Computed values

DFT (r2SCAN) run on Ba2LaRuS5O (space group I4mm, no. 107) (remark: not the ground state) finished: density ρ = 4.685 g/cm^3, avg. NN distance rNN = 2.460 Å, unit-cell parameter a = 7.280 Å, c-axis lattice parameter = 9.240 Å, mean nearest-neighbour distance of O = 1.986 Å, mean nearest-neighbour distance of S = 2.362 Å
rev-vdW-DF2 run on Ga2Ge2TeS (space group P2/m, no. 10) finished: density ρ = 4.827 g/cm^3, avg. NN distance rNN = 2.453 Å, unit-cell parameter a = 6.796 Å, unit-cell parameter b = 3.970 Å, c-axis lattice parameter = 11.70 Å, ∠(a, c) of the conventional cell = 104.3 °
DFT (r2SCAN) run on CaAgAuSiS4 (space group C2, no. 5) finished: density ρ = 4.651 g/cm^3, avg. NN distance rNN = 2.291 Å, mean Au–neighbor distance (2 nearest neighbors) = 2.327 Å, mean Ag–neighbor distance (2 nearest neighbors) = 2.468 Å
r2SCAN+D3(BJ) run on C7NH3Se (space group P1, no. 1) finished: density ρ = 2.122 g/cm^3, avg. NN distance rNN = 1.259 Å, mean Se–neighbor distance (2 nearest neighbors) = 1.891 Å
hybrid DFT (HSE06) run on Ge2SeO3 (space group P21) finished: density ρ = 3.993 g/cm^3, avg. NN distance rNN = 1.839 Å, unit-cell parameter a = 5.155 Å, unit-cell parameter b = 7.443 Å, c-axis lattice parameter = 5.901 Å, ∠(a, c) of the conventional cell = 90.91 °
rVV10 run on As4SO3 (space group P1, no. 1) finished: density ρ = 4.103 g/cm^3, avg. NN distance rNN = 1.939 Å, unit-cell parameter a = 5.203 Å, unit-cell parameter b = 5.204 Å, c-axis lattice parameter = 6.204 Å, mean S–neighbor distance (2 nearest neighbors) = 2.320 Å
r2SCAN+D3(BJ) run on ordered Ta3Te1.5S0.5 (space group Amm2, no. 38) finished: density ρ = 11.62 g/cm^3, avg. NN distance rNN = 2.747 Å, unit-cell parameter a = 4.823 Å, unit-cell parameter b = 4.825 Å, c-axis lattice parameter = 18.42 Å, mean Te–neighbor distance (5 nearest neighbors) = 2.921 Å
DFT (r2SCAN) run on Sr4CdInAg8Ga6 (space group I-42m, no. 121) finished: density ρ = 6.819 g/cm^3, avg. NN distance rNN = 2.803 Å, unit-cell parameter a = 6.377 Å, c-axis lattice parameter = 22.26 Å, mean In–neighbor distance (4 nearest neighbors) = 2.773 Å, mean Cd–neighbor distance (4 nearest neighbors) = 2.778 Å
DFT (r2SCAN) run on InCu5Ga2 (space group I4/mmm, no. 139) finished: density ρ = 8.763 g/cm^3, avg. NN distance rNN = 2.602 Å, unit-cell parameter a = 6.099 Å, c-axis lattice parameter = 5.828 Å, mean In–neighbor distance (12 nearest neighbors) = 2.729 Å, mean Cu–neighbor distance (12 nearest neighbors) = 2.729 Å
DFT (PBEsol) run on Ga2AlAsP2 (space group C2, no. 5) finished: density ρ = 5.014 g/cm^3, avg. NN distance rNN = 2.504 Å, unit-cell parameter a = 2.792 Å, unit-cell parameter b = 20.82 Å, c-axis lattice parameter = 3.721 Å, ∠(a, c) of the conventional cell = 111.8 °
DFT (r2SCAN) run on Mo6MnFeAl4C4 (space group Cm, no. 8) finished: density ρ = 6.906 g/cm^3, avg. NN distance rNN = 2.222 Å, unit-cell parameter a = 26.79 Å, unit-cell parameter b = 2.982 Å, c-axis lattice parameter = 5.168 Å, ∠(a, c) of the conventional cell = 101.1 °
DFT (r2SCAN) run on Ca3ScNBiSb (space group C2/c) finished: density ρ = 4.882 g/cm^3, avg. NN distance rNN = 2.629 Å, unit-cell parameter a = 6.562 Å, unit-cell parameter b = 16.12 Å, c-axis lattice parameter = 6.563 Å, ∠(a, c) of the conventional cell = 92.67 °
DFT (r2SCAN) run on Sr2AgPdNi2Au6 (space group C2, no. 5) finished: density ρ = 11.96 g/cm^3, avg. NN distance rNN = 2.766 Å, unit-cell parameter a = 5.347 Å, unit-cell parameter b = 9.752 Å, c-axis lattice parameter = 8.990 Å, ∠(a, c) of the conventional cell = 90.02 °
DFT (r2SCAN) run on GaMgBi2 (space group P4/mmm, no. 123) finished: density ρ = 8.097 g/cm^3, avg. NN distance rNN = 3.294 Å, mean Bi–neighbor distance (12 nearest neighbors) = 3.341 Å, mean Mg–neighbor distance (12 nearest neighbors) = 3.341 Å
hybrid DFT (HSE06) run on Y3As2PO12 (space group C222, no. 21) finished: density ρ = 2.691 g/cm^3, avg. NN distance rNN = 1.708 Å, unit-cell parameter a = 5.945 Å, unit-cell parameter b = 10.07 Å, c-axis lattice parameter = 13.19 Å, mean P–neighbor distance (4 nearest neighbors) = 1.531 Å
DFT (r2SCAN) run on Zr2GeSiO8 (space group P2/m, no. 10) finished: density ρ = 5.313 g/cm^3, avg. NN distance rNN = 1.890 Å, unit-cell parameter a = 4.614 Å, unit-cell parameter b = 3.017 Å, c-axis lattice parameter = 9.237 Å, ∠(a, c) of the conventional cell = 91.64 °